{"compound": "Na₂Bi₂S₃O", "space_group": "Imm2", "method": "r²SCAN", "remark": "doubtful: the cell and its end members may not have kept one structure", "NaBiS₂–NaBiO₂ mixing energy (I41/amd endmembers as reference) [meV atom⁻¹]": 97.95}
{"compound": "(101) Li₂PdH₄ surface", "space_group": "I4/mmm", "system": "7.4 Å thick layer", "method": "PBEsol", "EA [eV]": 3.7}
{"compound": "Cs₂ClBr", "space_group": "R3̄m", "method": "PBE", "remark": "without LO-TO splitting", "highest-frequency Γ mode without LO–TO splitting [1/cm]": 107}
{"compound": "Co9S8", "space_group": "I4/mmm", "system": "O substituting for S (5-fold site), 1 in 16", "method": "LDA", "DOS within ~0.4 eV of EF [states/eV per atom]": 0.459}
{"compound": "CdHgSSe", "space_group": "R3m", "method": "r²SCAN", "formation energy per atom [eV atom⁻¹]": -0.5}
{"compound": "HfZr3O8", "space_group": "P-4m2", "system": "Ta substituting for Zr (site 2 of 2), 16.7% Ta", "method": "r²SCAN", "calculated maximum gap around the Fermi energy [eV]": 3.810, "calculated HOMO-LUMO gap [eV]": 0.113}
{"compound": "monoclinic Nb6C5", "space_group": "C2/m", "system": "(110) surface, 4.5 Å film", "method": "PBE", "surface formation energy [J m⁻²]": 2.8}
{"compound": "Al₂TeS", "system": "isolated sheet", "method": "HSE06@PBE", "calculated bandgap [eV]": 1.9}
{"compound": "(100) BaAg₂As₂ surface", "space_group": "I4/mmm", "system": "9.0 Å thick layer", "method": "PBEsol", "avg. NN distance rNN [angstrom]": 2.723, "separation of the film's two opposite outermost atomic planes [angstrom]": 6.855, "shortest interatomic distance d_min [angstrom]": 2.487}
{"compound": "(001) rock salt HfN surface", "system": "11.4 Å thick layer", "method": "PBE", "DOS within ~0.2 eV of EF [states/eV per atom]": 0.307}
{"compound": "(110) HfSnS₄ surface", "space_group": "Imma", "system": "10.2 Å thick layer", "method": "PBEsol", "EA [eV]": 5.1}
{"compound": "In₂SeS", "space_group": "P3m1", "system": "isolated sheet, 2 monolayers", "method": "PBE+D3(BJ)", "cleaving energy [J m⁻²]": 0.3}
{"compound": "Mg2SSe", "space_group": "R-3m", "system": "As substituting for S, 1 in 8", "method": "PBEsol", "lattice parameter a [angstrom]": 3.775, "cell parameter along the c axis [angstrom]": 36.91, "⟨d⟩ from the doped site to its 6 NNs [angstrom]": 2.671, "change in cell volume per atom [%]": 1.166}
{"compound": "AgInI₄", "space_group": "P2/m", "method": "r²SCAN", "hole effective mass (harmonic mean over directions) [m0]": 0.862}
{"compound": "CrSb₂", "space_group": "Pnnm", "system": "Si at the Sb position (SiSb), 1 of 16 replaced", "method": "SCAN", "remark": "not the ground state", "DOS within ~0.4 eV of EF [states/eV per atom]": 0.265, "spin polarization near the Fermi level [%]": 1.68, "total magnetic moment per cell [μ_B]": 25.19, "highest spin magnetic moment among all atomic sites [μ_B]": 3.368}
{"compound": "IrSnO₄", "space_group": "Cmmm", "method": "PBE", "V/N [Å^3/atom]": 12}
{"compound": "MgZnO₂", "space_group": "P4/mmm", "method": "PBE", "highest Γ-point phonon frequency of the simulation cell [1/cm]": 483.6, "ZnO–MgO mixing energy (Fm3̄m endmembers as reference) [meV atom⁻¹]": -5.248}
{"compound": "GeTiO₃", "space_group": "R3̄", "system": "isolated sheet, 2 monolayers", "method": "LDA+U", "calculated bandgap [eV]": 1.7}
{"compound": "AlIn2GaTe4", "space_group": "I222", "method": "PBEsol", "remark": "doubtful: the cell and its end members may not have kept one structure", "In₃GaTe₄–Al₃GaTe₄ mixing energy (I4̄2m endmembers as reference) [meV atom⁻¹]": 56.61}
{"compound": "W₂MoN₃", "space_group": "P3m1", "system": "neutral vacant Mo site (VMo) (site 2 of 2), vs. pure elements, 48 atoms/cell", "method": "PET-OMat-S (machine-learned potential)", "E_form [eV]": 1.7}
{"compound": "Ga3AlAs4", "space_group": "Cm", "system": "(010) surface, 5.9 Å film", "method": "PBE", "remark": "doubtful: it includes the strain energy of another functional's geometry", "surface formation energy [J m⁻²]": 0.6}
{"compound": "Ge₃SiO₈", "space_group": "P2/m", "system": "neutral vacant O site (VO) (site 4 of 4), vs. pure elements, 48 atoms/cell", "method": "r²SCAN", "E_form [eV]": 4.9}
{"compound": "Li₂Mn₃NbO₈", "space_group": "C2/m", "system": "Ge at the Mn position (GeMn) (site 2 of 2), 1 of 6 replaced", "method": "r²SCAN", "remark": "doubtful: the cell isn't fully relaxed", "total magnetic moment per cell [μ_B]": 11, "highest spin magnetic moment among all atomic sites [μ_B]": 4.397}
{"compound": "(001) orthorhombic LaScO₃ surface", "system": "8.5 Å thick layer", "method": "PBEsol", "avg. NN distance rNN [angstrom]": 2.111, "separation of the film's two opposite outermost atomic planes [angstrom]": 7.299, "shortest interatomic distance d_min [angstrom]": 1.977}